First-principles data

| Crystal | Space group | Functional | Result | measured |
|---|---|---|---|---|
| Na2V3Br8 | R-3m | r2SCAN+U+rVV10 shifted to the HSE06 gap | no(589 nm) 1.88; index of refraction along c at a wavelength of 589 nm 1.86 | - |
| Sr2YCu2FeO7 | Ima2 | r2SCAN+U shifted to the HSE06 gap | RI at 589 nm (along a) 2.04; index of refraction for b-polarized light (589 nm) 2.49; index of refraction along c at a wavelength of 589 nm 2.48 | - |
| MnN4H8Cl2 | C2/m | r2SCAN+rVV10 shifted to the HSE06 gap | index of refraction for b-polarized light (589 nm) 1.66; n(589 nm) nearly ⊥ ab 1.68; index of refraction at 589 nm along a principal axis tilted 9° from a 1.75 | - |
| C20H22CuO4 | P-1 | r2SCAN+rVV10 shifted to the HSE06 gap | n (λ = 589 nm, E at 42° to c) 1.54; refractive index for 589 nm light polarised at an angle of 41° to the b-axis 1.91; index of refraction at 589 nm along a principal axis tilted 41° from a 2.23 | - |
| cesium lithium zinc chloride (CsLiZnCl4) | P2_1/m | r2SCAN+rVV10 shifted to the HSE06 gap | index of refraction for b-polarized light (589 nm) 1.69; index of refraction at 589 nm along a principal axis tilted 24° from a 1.70; n (λ = 589 nm, E at 39° to c) 1.71 | - |
| calcium lead sulfide (CaPb2S3) | Immm | r2SCAN shifted to the HSE06 gap + SOC | RI at 589 nm (along a) 3.59; index of refraction for b-polarized light (589 nm) 3.99; index of refraction along c at a wavelength of 589 nm 3.64 | - |
| Sn2Mg2AsP3 | C2 | r2SCAN+rVV10 shifted to the HSE06 gap | n (λ = 589 nm, E at 5° to c) 3.40; index of refraction for b-polarized light (589 nm) 3.41; refractive index (589 nm, nearly ⊥ bc plane) 3.46 | - |
| cesium cerium plutonium selenide (Cs2CePuSe4) | P2/m | r2SCAN+rVV10 shifted to the HSE06 gap | n(589 nm) nearly ⊥ ab 2.11; refractive index for 589 nm light polarised at an angle of 24° to the b-axis 2.25; index of refraction at 589 nm along a principal axis tilted 24° from a 2.26 | - |
| O'3-NaNiO2 | C2/m | r2SCAN+U shifted to the HSE06 gap | n (λ = 589 nm, E at 14° to c) 2.07; index of refraction at 589 nm along a principal axis tilted 35° from a 2.43; index of refraction for b-polarized light (589 nm) 2.70 | - |
| cesium manganese scandium chloride (CsMnScCl6) | P312 | r2SCAN+U+rVV10 shifted to the HSE06 gap | no(589 nm) 1.70; index of refraction along c at a wavelength of 589 nm 1.69 | - |
| potassium scandium chloride (KScCl4) | Pbcn | r2SCAN+rVV10 shifted to the HSE06 gap | RI at 589 nm (along a) 1.70; index of refraction for b-polarized light (589 nm) 1.71; index of refraction along c at a wavelength of 589 nm 1.68 | - |
| YBiSiO5 | Pbca | r2SCAN shifted to the HSE06 gap | RI at 589 nm (along a) 2.02; index of refraction for b-polarized light (589 nm) 2.01; index of refraction along c at a wavelength of 589 nm 2.01 | - |
| monoclinic PrPO4 | - | r2SCAN shifted to the HSE06 gap | index of refraction for b-polarized light (589 nm) 1.78; n(589 nm) nearly ⊥ ab 1.78; index of refraction at 589 nm along a principal axis tilted 4° from a 1.83 | - |
| Ca5(PO4)3F | P63/m | r2SCAN shifted to the HSE06 gap | no(589 nm) 1.66; index of refraction along c at a wavelength of 589 nm 1.67 | refractive index = 1.633 (fluorapatite, single crystal, at 589 nm, in the basal plane, flux-grown, near stoichiometric), refractive index = 1.634 (fluorapatite, at 589 nm, along c) |
| potassium thulium scandium oxide (K3TmSc2O6) | C2/m | r2SCAN shifted to the HSE06 gap | RI (λ = 589 nm, ⊥ ab plane) 1.81; RI at 589 nm (along a) 1.89; index of refraction for b-polarized light (589 nm) 1.89 | - |
| C16H16NO2Ru | P-1 | r2SCAN+rVV10 shifted to the HSE06 gap | index of refraction at 589 nm along a principal axis tilted 52° from a 1.84; refractive index for 589 nm light polarised at an angle of 21° to the b-axis 1.92; n (λ = 589 nm, E at 17° to c) 2.02 | - |